Calculated properties

With PET-MAD-S 1.6 (machine-learned potential), we obtain for Hf2TiN3 [Immm, orthorhombic] a mixing enthalpy with respect to Fm-3m HfN and Fm-3m TiN of 2.856 meV per atom.